| compound | system | theory | remark | result |
|---|---|---|---|---|
| aqueous oxidation of the Si-Si bond of Si(OH)-Si at a corner of a ten-atom cage cut from silicon and capped with H, as on a (111) face (a cluster model of silicon) by H2O2 with F⁻ | 3 extra explicit H2O, preassociated etchant at 1 mol/L, multistep oxidation | r2SCAN-D4/SMD//B3LYP-D4 | this method missed its lab check | activation free energy at 25 °C (largest rise from the reactants or any earlier minimum) 51.1 kJ mol⁻¹; log10 of the per-bond transition state theory rate in s⁻¹ at 25 °C with 1 M preformed etchant complex 3.8 |
| HF₂⁻ attack on a SiF₃-OSiF₃ cluster representing SiO₂ with Si–O bond rupture in aqueous medium | associative attack at 1 molar etchant, with 3 more water molecules included explicitly | r2SCAN-D4/SMD//B3LYP-D4 | this method missed its lab check; rough, as its top isn't a saddle | activation free energy at 25 °C (largest rise from the reactants or any earlier minimum) 17.5 kJ mol⁻¹; log₁₀(k_TST/s⁻¹) per bond (25 °C, [etchant] = 1 M) 9.7 |
| H₃O⁺-mediated hydrolysis of the Si-H bond of the SiH(GeH₃)₂-H cluster (model for SiGe) in water | 3 extra explicit H2O, [etchant] = 1 M, direct route, no adduct | r2SCAN-D4/SMD//B3LYP-D4 | this method missed its lab check; probably too high, as the hydronium must stay beside the bond | activation free energy at 25 °C (largest rise from the reactants or any earlier minimum) 124.5 kJ mol⁻¹; log₁₀(k_TST/s⁻¹) per bond (25 °C, [etchant] = 1 M) -9.0 |
| Si-O scission by HF(aq) + H₃O⁺(aq) in Si(OH)₃-OTi(OH)₃ (Ti silicate cluster) | microsolvated by 3 additional H2O, c(preassociated etchant) = 1 mol/L, associative path | r2SCAN-D4/SMD//B3LYP-D4 | this method missed its lab check; the metal has fewer neighbors than in many solids, so may react far more easily than its film; the metal may hold too few waters; forms with a further bridge, which can be much lower, were left out | activation free energy at 25 °C (largest rise from the reactants or any earlier minimum) 33.5 kJ mol⁻¹; log10 of the per-bond transition state theory rate in s⁻¹ at 25 °C with 1 M preformed etchant complex 6.9 |
| wet-etch step in which HF in water breaks the In-P bond of the InP cluster model In(OH)₂(H₂O)-PH₂ | 4 additional explicit waters, etchant concentration 1 mol L⁻¹, via initial coordination of the entering ligand to the metal, not the lowest route located | LC-ωPBE-D3(BJ)/SMD//B3LYP-D4 | this method missed its lab check; the metal has fewer neighbors than in many solids, so may react far more easily than its film; the metal may hold too few waters; ωB97M-V's barriers on metals are below measured ones | activation free energy at 25 °C (largest rise from the reactants or any earlier minimum) 78.5 kJ mol⁻¹ |
| oxidative attack of aqueous H₂O₂, accompanied by the F⁻ ion, on the Si–Ge bond of the SiGe model cluster SiH(OH)₂-GeH₃ | 3 extra explicit H2O, preassociated etchant at 1 mol/L, multistep oxidation | r2SCAN-D4/SMD//B3LYP-D4 | this method missed its lab check; ωB97M-V's barriers for Ge and SiGe are far above those from measured etch rates | activation free energy at 25 °C (largest rise from the reactants or any earlier minimum) 32.3 kJ mol⁻¹; log10 of the per-bond transition state theory rate in s⁻¹ at 25 °C with 1 M preformed etchant complex 7.1 |
| the aqueous oxidation of the Si-Si bond of SiF2-Si on an edge of a ten-atom cage cut from silicon and capped with H, as on a (100) face (a cluster model of silicon) by ClO⁻ | 3 further explicit waters, etchant at 1 mol/L, one-step oxidation | ωB97M-V/C-PCM//B3LYP-D4 | this method missed its lab check; rough, as its top isn't a saddle; only the oxidant's O transfer was searched, and its Cl transfer may be much faster | activation free energy at 25 °C (largest rise from the reactants or any earlier minimum) 38.3 kJ mol⁻¹; log₁₀(k_TST/s⁻¹) per bond (25 °C, [etchant] = 1 M) 6.1 |
| H₃O⁺-assisted hydrolysis of Zr(OH)₃–OZr(OH)₃ (a cluster mimicking ZrO₂) at the Zr–O bond in water | hydrolysis in 1 M etchant with 6 extra explicit solvent waters | ωB97M-V/SMD//B3LYP-D4 | this method missed its lab check; the metal has fewer neighbors than in many solids, so may react far more easily than its film; the metal may hold too few waters; ωB97M-V's barriers on metals are below measured ones; forms with a further bridge, which can be much lower, were left out | activation free energy at 25 °C (largest rise from the reactants or any earlier minimum) 63.2 kJ mol⁻¹; log₁₀(k_TST/s⁻¹) per bond (25 °C, [etchant] = 1 M) 1.7 |
| aqueous cleavage of the Si-H bond of SiH-H on an edge of a ten-atom cage cut from silicon and capped with H, as on a (100) face (a cluster model of silicon) by water (helped by NH3) | associative attack at 1 molar etchant, with 3 more water molecules included explicitly | LC-ωPBE-D3(BJ)/SMD//B3LYP-D4 | this method missed its lab check | activation free energy at 25 °C (largest rise from the reactants or any earlier minimum) 91.1 kJ mol⁻¹; log₁₀(k_TST/s⁻¹) per bond (25 °C, [etchant] = 1 M) -3.2 |
| Si-N bond breaking by H2O, with assistance from NH₃, in the water-solvated Si(CH₃)₃-NHSiH₃ cluster model of SiCN | associative attack at 1 molar etchant, with 3 more water molecules included explicitly | PBE0-D3(BJ)/SMD//B3LYP-D4 | this method missed its lab check; ωB97M-V's Si-N barriers are far below those from measured etch rates | activation free energy at 25 °C (largest rise from the reactants or any earlier minimum) 114.7 kJ mol⁻¹; log₁₀(k_TST/s⁻¹) per bond (25 °C, [etchant] = 1 M) -7.3 |
| HF₂⁻ attack on a Si(OSiH₃)F₂-OSiH₃ cluster representing SiO₂ with Si–O bond rupture in aqueous medium | 1 further explicit water, etchant at 1 mol/L, a second alternative to the lowest path found, associative path | ωB97M-V/C-PCM//B3LYP-D4 | this method missed its lab check; with so few waters the barrier may be far off | activation free energy at 25 °C (largest rise from the reactants or any earlier minimum) 46.6 kJ mol⁻¹ |
| aqueous-phase oxidation of the germanium–silicon bond in GeH(SiH₃)(OH)-SiH₃ (a model cluster for SiGe) using H₂O₂ as the oxidant along with HF | 3 extra explicit H2O, preassociated etchant at 1 mol/L, multistep oxidation | ωB97M-V/C-PCM//B3LYP-D4 | this method missed its lab check; ωB97M-V's barriers for Ge and SiGe are far above those from measured etch rates | activation free energy at 25 °C (largest rise from the reactants or any earlier minimum) 71.3 kJ mol⁻¹; log10 of the per-bond transition state theory rate in s⁻¹ at 25 °C with 1 M preformed etchant complex 0.3 |
| aqueous cleavage of the Si-O bond of Si(OSiH3)2(CH3)-OSiH3 (a cluster model of a low-k organosilicate) by water (helped by acetic acid) | microsolvated by 3 extra waters, 1 mol/L etchant, associative route, not the most favorable path found | ωB97M-V/SMD//B3LYP-D4 | this method missed its lab check | activation free energy at 25 °C (largest rise from the reactants or any earlier minimum) 103.6 kJ mol⁻¹ |
| HF-mediated Si–N bond cleavage in the Si(NH₂)₂(OH)-NHSiH₃ cluster model of SiN_x in water | microsolvated by 4 extra waters, 1 mol/L etchant, associative route, not the most favorable path found | ωB97M-V/SMD//B3LYP-D4 | this method missed its lab check; ωB97M-V's Si-N barriers are far below those from measured etch rates | activation free energy at 25 °C (largest rise from the reactants or any earlier minimum) 59.4 kJ mol⁻¹ |
| the aqueous oxidation of the Si-H bond of Si(GeH3)3-H (a cluster model of SiGe) by H2O2 with HF | 3 further explicit waters, etchant at 1 mol/L, its parts already together, one-step oxidation | LC-ωPBE-D3(BJ)/SMD//B3LYP-D4 | this method missed its lab check | activation free energy at 25 °C (largest rise from the reactants or any earlier minimum) 164.6 kJ mol⁻¹; log10 of the per-bond transition state theory rate in s⁻¹ at 25 °C with 1 M preformed etchant complex -16.1 |
| the aqueous cleavage of the Ge-Ge bond of GeH(GeH3)(OH)-GeH3 (a cluster model of germanium) by HF with H3O⁺ | 3 further explicit waters, etchant at 1 mol/L, its parts already together, associative path | r2SCAN-D4/SMD//B3LYP-D4 | this method missed its lab check; ωB97M-V's barriers for Ge and SiGe are far above those from measured etch rates | activation free energy at 25 °C (largest rise from the reactants or any earlier minimum) 143.5 kJ mol⁻¹; log10 of the per-bond transition state theory rate in s⁻¹ at 25 °C with 1 M preformed etchant complex -12.3 |
| aqueous reaction of the F⁻ ion with B(OH)₂-OSi(OH)₃ (a cluster representing borosilicate glass) that breaks the B-O bond | 1 explicit waters beyond the reactants, c(etchant) = 1 mol/L, associative | ωB97M-V/C-PCM//B3LYP-D4 | this method missed its lab check; with so few waters the barrier may be far off | activation free energy at 25 °C (largest rise from the reactants or any earlier minimum) 83.3 kJ mol⁻¹; log₁₀(k_TST/s⁻¹) per bond (25 °C, [etchant] = 1 M) -1.8 |
| reaction of HF in water that breaks the Si-O bond of Si(OH)₃-OSi(CH₃)₃ (cluster model of a silylated oxide or low-k film) | associative attack at 1 molar etchant, with 3 more water molecules included explicitly | LC-ωPBE-D3(BJ)/SMD//B3LYP-D4 | this method missed its lab check | activation free energy at 25 °C (largest rise from the reactants or any earlier minimum) 63.2 kJ mol⁻¹; log₁₀(k_TST/s⁻¹) per bond (25 °C, [etchant] = 1 M) 1.7 |
| aqueous cleavage of the In-O bond of In(OH)2(H2O)-OSn(OH)3 (a cluster model of an oxide of In, Ga, Zn or Sn, such as IGZO or ITO) by H2O2 (keeping its O-O bond) | 3 additional explicit water molecules, 1 M etchant, pathway in which the metal first binds the incoming group | PBE0-D3(BJ)/SMD//B3LYP-D4 | this method missed its lab check; the metal has fewer neighbors than in many solids, so may react far more easily than its film; the metal may hold too few waters; ωB97M-V's barriers on metals are below measured ones; forms with a further bridge, which can be much lower, were left out | activation free energy at 25 °C (largest rise from the reactants or any earlier minimum) 52.7 kJ mol⁻¹; log₁₀(k_TST/s⁻¹) per bond (25 °C, [etchant] = 1 M) 3.6 |
| the aqueous cleavage of the Si-C bond of Si(OH)3-CH3 (a cluster model of a low-k organosilicate) by HF | 4 further explicit waters, etchant at 1 mol/L, associative path | ωB97M-V/SMD//B3LYP-D4 | this method missed its lab check | activation free energy at 25 °C (largest rise from the reactants or any earlier minimum) 167.6 kJ mol⁻¹; log₁₀(k_TST/s⁻¹) per bond (25 °C, [etchant] = 1 M) -16.6; log k2 (Eyring, per bond, k2 in M⁻¹ s⁻¹, 25 °C, infinite dilution) -16.6 |
| HF₂⁻ attack in water that cleaves the Ge–O bond of Ge(OH)₃-OSiH₃ (a molecular model of SiGe oxide) | associative attack at 1 molar etchant, with 2 more water molecules included explicitly | LC-ωPBE-D3(BJ)/SMD//B3LYP-D4 | this method missed its lab check | activation free energy at 25 °C (largest rise from the reactants or any earlier minimum) 43.2 kJ mol⁻¹; log₁₀(k_TST/s⁻¹) per bond (25 °C, [etchant] = 1 M) 5.2 |
| aqueous cleavage of the Si-C bond of SiF₃-C₆H₅ (a cluster model of a low-k film, as made or after a plasma) by water | +3 explicit H2O, pure H2O, associative | r2SCAN-D4/SMD//B3LYP-D4 | this method missed its lab check | activation free energy at 25 °C (largest rise from the reactants or any earlier minimum) 99.1 kJ mol⁻¹; log10 of the Eyring rate constant per bond (s⁻¹) in pure water at 25 °C -4.6 |
| hydrolytic breaking of the Si-Si bond by aqueous acid (H₃O⁺) in silicon modeled as the cluster Si(SiH₃)₃-SiH₃ | 3 additional explicit water molecules, 1 M etchant, direct pathway without an adduct, not the lowest path found | ωB97M-V/SMD//B3LYP-D4 | this method missed its lab check; probably too high, as the hydronium must stay beside the bond | activation free energy at 25 °C (largest rise from the reactants or any earlier minimum) 215.9 kJ mol⁻¹ |
| aqueous cleavage of the Si-H bond in SiH(NH₂)₂-H (cluster model of H-rich nitride or polysilazane) by OH⁻ | microsolvated by 3 extra waters, 1 mol/L etchant, associative route, not the most favorable path found | DLPNO-CCSD(T)/CBS//B3LYP-D4 plus ωB97M-V/SMD solvation | this method missed its lab check | activation free energy at 25 °C (largest rise from the reactants or any earlier minimum) 73.0 kJ mol⁻¹ |
| neutral aqueous hydrolysis of WO₂(OH)–OWO₂OH (a cluster mimicking WO₃) at the W–O bond | no additional explicit H2O molecules, 1 mol/L etchant, hydrolytic route | LC-ωPBE-D3(BJ)/SMD//B3LYP-D4 | this method missed its lab check; the metal has fewer neighbors than in many solids, so may react far more easily than its film; the metal may hold too few waters; ωB97M-V's barriers on metals are below measured ones; forms with a further bridge, which can be much lower, were left out | activation free energy at 25 °C (largest rise from the reactants or any earlier minimum) 27.8 kJ mol⁻¹; log10 of the Eyring rate constant per bond (s⁻¹) in pure water at 25 °C 7.9 |
| aqueous oxidation of the Si-Sb bond of Si(OH)3-SbH2 (a cluster model of antimony-doped silicon) by peracetic acid | 3 additional explicit water molecules, 1 M etchant, stepwise oxidation, alternative to the lowest pathway found | ωB97M-V/SMD//B3LYP-D4 | this method missed its lab check | activation free energy at 25 °C (largest rise from the reactants or any earlier minimum) 81.2 kJ mol⁻¹ |
| splitting of Si(CH₂SiH₃)(OH)₂-NHSiH₃ (model cluster for SiCN) at its Si–N bond by aqueous HF with two etchant molecules taking part | microsolvated by 3 additional H2O, c(preassociated etchant) = 1 mol/L, associative path | ωB97M-V/C-PCM//B3LYP-D4 | this method missed its lab check; ωB97M-V's Si-N barriers are far below those from measured etch rates | activation free energy at 25 °C (largest rise from the reactants or any earlier minimum) 44.6 kJ mol⁻¹; log10 of the per-bond transition state theory rate in s⁻¹ at 25 °C with 1 M preformed etchant complex 5.0 |
| aqueous etch step in which HF₂⁻ breaks the Si-O bond of the Hf-silicate cluster SiF₃-OHf(OH)₃ | microsolvated by 3 extra waters, 1 mol/L etchant, associative route, not the most favorable path found | r2SCAN-D4/SMD//B3LYP-D4 | this method missed its lab check; the metal has fewer neighbors than in many solids, so may react far more easily than its film; the metal may hold too few waters; forms with a further bridge, which can be much lower, were left out | activation free energy at 25 °C (largest rise from the reactants or any earlier minimum) 54.0 kJ mol⁻¹ |
| the aqueous oxidation of the Si-H bond of Si(SiH3)F2-H (a cluster model of silicon) by ClO⁻ | 3 further explicit waters, etchant at 1 mol/L, an alternative to the lowest path found, multistep oxidation | PBE0-D3(BJ)/SMD//B3LYP-D4 | this method missed its lab check; rough, as a constrained structure stands in for a saddle; only the oxidant's O transfer was searched, and its Cl transfer may be much faster | activation free energy at 25 °C (largest rise from the reactants or any earlier minimum) 48.6 kJ mol⁻¹ |
| Si–Si bond rupture in aqueous medium with OH⁻ as the etching species (silicon represented by the cluster SiH₂(SiH₃)–SiH₃) | associative attack at 1 molar etchant, with 6 more water molecules included explicitly | ωB97M-V/SMD//B3LYP-D4 | this method missed its lab check | activation free energy at 25 °C (largest rise from the reactants or any earlier minimum) 55.4 kJ mol⁻¹; log₁₀(k_TST/s⁻¹) per bond (25 °C, [etchant] = 1 M) 3.1; log k2 (Eyring, per bond, k2 in M⁻¹ s⁻¹, 25 °C, infinite dilution) 3.1 |
| HF₂⁻ attack on a GeH₂(SiH₃)-SiH₃ cluster representing SiGe with Ge–Si bond rupture in aqueous medium | no added explicit waters, c(etchant) = 1 mol dm⁻³, alternative associative mechanism, the lowest path found being another | DLPNO-CCSD(T)/CBS//B3LYP-D4 plus ωB97M-V/SMD solvation | this method missed its lab check; with so few waters the barrier may be far off; ωB97M-V's barriers for Ge and SiGe are far above those from measured etch rates | activation free energy at 25 °C (largest rise from the reactants or any earlier minimum) 157.9 kJ mol⁻¹ |
| the aqueous cleavage of the Si-N bond of Si(NH2)(OH)2-NH2 (a cluster model of silicon nitride) by HO2⁻ (keeping its O-O bond) | 3 further explicit waters, etchant at 1 mol/L, associative path | ωB97M-V/SMD//B3LYP-D4 | this method missed its lab check; ωB97M-V's Si-N barriers are far below those from measured etch rates | activation free energy at 25 °C (largest rise from the reactants or any earlier minimum) 32.9 kJ mol⁻¹; log₁₀(k_TST/s⁻¹) per bond (25 °C, [etchant] = 1 M) 7.0; log k2 (Eyring, per bond, k2 in M⁻¹ s⁻¹, 25 °C, infinite dilution) 7.0 |